Simulation summary

We ran DFT-PBEsol on rhombohedral LaAlO3 (remark: without LO-TO splitting) and found that its highest zone-center phonon is 755 cm⁻¹.
When Ag2CoAl in P4/mmm, No. 123 is calculated with DFT-r2SCAN (remark: without LO-TO splitting), the highest zone-center phonon is 268 cm⁻¹.